{"formula": "orthorhombic ThW2SiC", "sg": "Cmcm", "xc": "r²SCAN", "bulk modulus [GPa]": 210}
{"formula": "In4GeS4", "sg": "Pa-3", "xc": "r²SCAN", "bulk modulus [GPa]": 33}